(100)-oriented ordered Mg$_{0.2}$Hg$_{0.4}$Zn$_{0.4}$Te surface [I$\bar{4}$m2], film thickness 6.7 Å by HSE06 → valence band maximum below the vacuum level 5.42 eV
(100)-oriented TiCsSeS$_2$ surface [P$\bar{1}$], film thickness 21.5 Å by GAM → valence band maximum below the vacuum level 4.86 eV
(11$\bar{2}$0)-oriented ordered In$_{0.6}$Ga$_{0.4}$As$_{0.8}$Sb$_{0.2}$ surface [R3m], film thickness 6.4 Å by r²SCAN+rVV10 → valence band maximum below the vacuum level 5.14 eV
(100)-oriented NiCuO$_2$ surface [C2/m], film thickness 9.7 Å by r2SCAN (remark: doubtful) → valence band maximum below the vacuum level 5.06 eV
CsHgFCl2 [P21/m], (010) surface, 4.5 Å film by HSE06 (remark: doubtful: the cells may differ in a second way, such as a distortion that only some of them made, so their differences needn't come from the stated change) → valence band maximum below the vacuum level 7.42 eV
(110)-oriented ordered Sr$_{0.75}$Ca$_{0.25}$S surface [P4/mmm], film thickness 14.7 Å by AM05 → valence band maximum below the vacuum level 4.12 eV
Sn$_2$ZrSe$_6$ [R$\bar{3}$], two-dimensional structure, 3 monolayers by rVV10 (remark: doubtful: the cells may differ in a second way, such as a distortion that only some of them made, so their differences needn't come from the stated change) → valence band maximum below the vacuum level 5.97 eV
(010)-oriented InHg$_2$RbTe$_4$ surface [I222], film thickness 4.4 Å by PBEsol → valence band maximum below the vacuum level 5.39 eV
Sn$_3$S$_4$Se$_2$, two-dimensional structure by PBEsol+D3 → valence band maximum below the vacuum level 6.23 eV
YFBr$_2$ [Immm], two-dimensional structure, 1 monolayer by rev-vdW-DF2 → valence band maximum below the vacuum level 7.56 eV
(11$\bar{2}$0)-oriented ZrCaO$_3$ surface [R3c], film thickness 8.4 Å by r2SCAN → valence band maximum below the vacuum level 6.19 eV
MoSSe [Pmmn], two-dimensional structure, 4 monolayers by LDA → valence band maximum below the vacuum level 5.47 eV
(010)-oriented TiRb$_2$F$_5$ surface [Immm], film thickness 12.6 Å by HSE06 → valence band maximum below the vacuum level 3.61 eV
(110)-oriented ordered Cd$_{0.5}$Hg$_{0.5}$S surface [I$\bar{4}$2d], film thickness 6.2 Å by HSE06 → valence band maximum below the vacuum level 6.26 eV
(010)-oriented ZnBeS$_2$ surface [Pmn2$_1$], film thickness 14.5 Å by HSE12s → valence band maximum below the vacuum level 6.71 eV
(010)-oriented Sn$_2$CaSe$_3$ surface [C2/m], film thickness 19.0 Å by LDA → valence band maximum below the vacuum level 5.11 eV